compound  symmetry  case  method  theoretical electronic band gap [eV]
Sr2TiSnO6  I4/m  +1% uniaxial strain along [001]  HSE06  4.34
RuCoPdNi  Pmmm, no. 47  -3% biaxial strain in the (001) plane  PBEsol  0.00